Computed values

1. As1 Bi1 Ca2 in P4/mmm: r2SCAN+rVV10 EFG V<sub>zz</sub> (Ca) -0.38 ×10²¹ V/m², Ca quadrupolar asymmetry parameter η<sub>Q</sub> 0.00, unsigned quadrupole coupling constant (QCC) of Ca 0.370 MHz, highest nuclear quadrupole resonance frequency of calcium 0.079 MHz, EFG V<sub>zz</sub> (Bi) -73.8 ×10²¹ V/m², Bi quadrupolar asymmetry parameter η<sub>Q</sub> 0.00
2. C12H16N2OS in P-1: r2SCAN+rVV10 EFG V<sub>zz</sub> (O) -15.3 ×10²¹ V/m², O quadrupolar asymmetry parameter η<sub>Q</sub> 0.04, unsigned quadrupole coupling constant (QCC) of O 9.49 MHz, highest nuclear quadrupole resonance frequency of oxygen 2.84 MHz, EFG V<sub>zz</sub> (S) 20.2 ×10²¹ V/m², S quadrupolar asymmetry parameter η<sub>Q</sub> 0.76
3. Bi1 Co1 O6 Ru1 Sr1 in Pc: r2SCAN+U EFG V<sub>zz</sub> (Sr) -6.15 ×10²¹ V/m², Sr quadrupolar asymmetry parameter η<sub>Q</sub> 0.47, unsigned quadrupole coupling constant (QCC) of Sr 45.3 MHz, highest nuclear quadrupole resonance frequency of strontium 7.42 MHz, EFG V<sub>zz</sub> (Bi) -38.6 ×10²¹ V/m², Bi quadrupolar asymmetry parameter η<sub>Q</sub> 0.46
4. Al2 Co1 in Fddd: DFT (r2SCAN) EFG V<sub>zz</sub> (Co) -5.66 ×10²¹ V/m², Co quadrupolar asymmetry parameter η<sub>Q</sub> 0.34, unsigned quadrupole coupling constant (QCC) of Co 57.5 MHz, highest nuclear quadrupole resonance frequency of cobalt 12.2 MHz